formula & symmetry & case & functional & remark & isotropic hyperfine parameter a for ²⁷Al [MHz] & ²⁷Al anisotropic hyperfine constant b (A∥ = a + 2b) [MHz] \\
\hline
wurtzite AlN & P63mc & Ge on Al's site next to interstitial N, charge -1, spin 1/2, about Cs symmetry, nucleus: Al with 4 N at 1.87 to 1.89 Å, 3.21 Å from the atom with the most spin, mean of 2 alike & HSE06 & this charge is never the stable one; the isotropic part lacks core polarization & 8.21 & 1.34 \\